low-density amorphous InGaZnO4 (4.75 g/cm³), In atom (bonded to 6 O at 2.08 to 2.64 Å), defect-free, quenched sample 6 by HSE06 on r²SCAN geometries (remark: such values missed their lab check, which had only other elements; a learned potential made the glass; the sign means little, as η is near 1) -> quadrupole coupling C_Q of ¹¹⁵In -224 MHz